Simulation summary

Task: estimate the LAK on r²SCAN geometries result for an O atom (bonded to 2 In and 1 Ga; 3.93 Å from the defect) at an O vacancy (charge +2; the missing O was bonded to 2 Ga and 1 Zn; nearest metals Zn at 2.3 Å, Ga at 2.5 Å, Ga at 2.7 Å, In at 3.3 Å and Ga at 3.8 Å) in amorphous InGaZnO4 of low density (5.24 g/cm³) (remark: such values missed their lab check; a learned potential made the glass; includes a lasting rearrangement of the glass).
Answer: NQCC C_Q for ¹⁷O 5.04 MHz